First-principles data

With PET-OMat-S (machine-learned potential), we obtain for CuRu4 (Immm) (-2.4% equibiaxial strain in (001)) a strain energy per atom of 25.09 meV per atom and an average in-plane stress (tensile positive) of -12.81 GPa. With TPSS, we obtain for HfZrMoS6 (P-31m) (remark: doubtful: it includes the strain energy of another functional's geometry) a ΔE relative to the P312 configuration of -21.19 meV per atom.